First-principles data

MgPt2Ga [P63/mmc] / PET-OMat-S (machine-learned potential) (remark: without LO-TO splitting) / ω_max(Γ): 248 cm^-1
Cd4AsSe2I [I-42m] / GGA-PBEsol (remark: without LO-TO splitting) / ω_max(Γ): 238 cm^-1
tetragonal TaNbMoMn [P4mm] / GGA-PBEsol (remark: without LO-TO splitting) / ω_max(Γ): 268 cm^-1
trigonal MgHgZn2Te4 [P3m1] / GGA-PBEsol (remark: without LO-TO splitting) / ω_max(Γ): 272 cm^-1
AgCuAl4 [P3m1] / SevenNet-l3i5 (machine-learned potential) (remark: without LO-TO splitting) / ω_max(Γ): 319 cm^-1
hexagonal KInO2 [P63/mmc] / MACE-MPA-0+D3(BJ) (machine-learned potential) (remark: without LO-TO splitting) / ω_max(Γ): 493 cm^-1
Na5HCl4 [R-3m] / GGA-PBEsol (remark: without LO-TO splitting) / ω_max(Γ): 704 cm^-1
rhombohedral TiV2C2 [R-3m] / GGA-PBEsol (remark: without LO-TO splitting) / ω_max(Γ): 678 cm^-1
orthorhombic Ba2HfOS3 [Immm] / GGA-PBEsol (remark: without LO-TO splitting) / ω_max(Γ): 386 cm^-1
rhombohedral SrIn2P2 [R-3m] / PET-OMAD-S (machine-learned potential) (remark: without LO-TO splitting) / ω_max(Γ): 281 cm^-1
CoPtNi3 [R3m] / GGA-PBEsol (remark: without LO-TO splitting) / ω_max(Γ): 295 cm^-1
tetragonal Pb4SnS5 [I4/m] / PET-OMat-S (machine-learned potential) (remark: without LO-TO splitting) / ω_max(Γ): 197 cm^-1
tetragonal LaRhGa [P4/nmm] / GGA-PBEsol (remark: without LO-TO splitting) / ω_max(Γ): 226 cm^-1
rhombohedral KBiSe2 [R3m] / GGA-PBEsol (remark: without LO-TO splitting) / ω_max(Γ): 160 cm^-1
trigonal Rh2In3 [P-3m1] / GGA-PBEsol (remark: without LO-TO splitting) / ω_max(Γ): 200 cm^-1
ZrPt7Ge2 [I4/mmm] / GGA-PBEsol (remark: without LO-TO splitting) / ω_max(Γ): 261 cm^-1